DFT results

When the band of the O-H stretch of hydrogen-bonded OH bonded to Si (the lower in wavenumber of 2 such; one mode per cell) at the reacting site before the step O-H* + SiMe3(NMe2) → O-SiMe2(NMe2)* + CH4 on amorphous SiO₂ with 4.1 OH/nm² (slab model with a cell area of 1.5 nm²) is calculated with rev-vdW-DF2 (remark: such values missed their lab check in r2SCAN+rVV10; one small patch, and a learned potential made the glass), the harmonic frequency is 3288 1/cm. When a loss peak (mostly the wag of NH2 bonded to two Si) in the infrared difference spectrum (after less before, reacting groups only, field normal to the surface, 20 cm-1 line width) of the step N-MoCl4* + NH3 → N-MoCl3(NH2)* + HCl (earlier: MoCl5 binds at N-H and loses Cl as HCl; one surface proton had also moved) on β-Si3N4(0001) with 6.0 NH2 and 6.0 NH per nm² (1.5 nm² cell) is calculated with r²SCAN+rVV10 (remark: such values missed their lab check in r2SCAN+rVV10; the product may have lower forms), the harmonic frequency is 1242 1/cm. We ran rev-vdW-DF2 on the band of the rock of SiH2 bonded to Cl and Ge (one mode per cell) at the reacting site after the step SiH2Cl2(g) → SiH2Cl* + Cl* (at neighbouring atoms of two dimers in one row (bare Ge and bare Ge)) on otherwise H-covered Si(001)-2×1 (2.4 nm² cell) (remark: the product may have lower forms) and found that its harmonic frequency is 452 1/cm. We ran r2SCAN meta-GGA on the C_Al–Ca_Al pair in alpha-aluminium oxide (charge -2, C1 symmetry, local vibrational mode: the highest of 2, mainly a stretch of O-C) (remark: its lab check passed, but had no case like this) and found that its harmonic vibrational frequency is 1277 1/cm, its harmonic LVM frequency (defect carbon as ¹³C instead of ¹²C) is 1248 1/cm and its harmonic vibrational frequency with ¹⁸O substituted for ¹⁶O at an O site 1.31 Å from the defect C atom is 1252 1/cm. When the band of the Hf-O stretch of OH bonded to Hf (one mode per cell) at the reacting site after the step O-H* + HfI4 → O-HfI3* + HI on OH-covered monoclinic HfO₂(1̄11) (2.3 terminal OH nm⁻², 2.3 bridging OH nm⁻²) (slab model with a cell area of 1.3 nm²) is calculated with rev-vdW-DF2 (remark: such values missed their lab check in r2SCAN+rVV10; the product may have lower forms), the harmonic frequency is 577 1/cm. We ran r2SCAN meta-GGA on a Cᵢ center in alpha-germanium (at the measured lattice, charge +1, C2v symmetry, local vibrational mode: the 2nd highest of 2) and found that its harmonic vibrational frequency is 727 1/cm, its vibrational wavenumber in the harmonic approximation using a cell with 64 sites and a single k point is 744 1/cm and its harmonic LVM frequency (defect carbon as ¹³C instead of ¹²C) is 701 1/cm. We ran HSE06 at r²SCAN's lattice on the P_C–Hᵢ pair in 4H-carborundum (4H polytype, charge 0, Cs symmetry, local vibrational mode: the highest of 3, mainly a stretch of Si-H) and found that its harmonic vibrational frequency is 2020 1/cm. We ran r2SCAN meta-GGA on the Hᵢ–Hᵢ pair in wurtzite aluminium nitride (charge 0, C3v symmetry, local vibrational mode: the 2nd highest of 3, a rattling of H2 mixed with its rotation, which is far from harmonic, 2-fold degenerate) and found that its harmonic vibrational frequency is 1298 1/cm, its harmonic vibrational frequency ω calculated with the smaller number of displacements used for comparing DFT functionals is 1300 1/cm and its harmonic vibrational frequency of the doubly deuterated defect (both H → D) is 946 1/cm.